CdH6IrLi (F-43m, no. 216) by DFT-r2SCAN -> ΔHf -0.28 eV/atom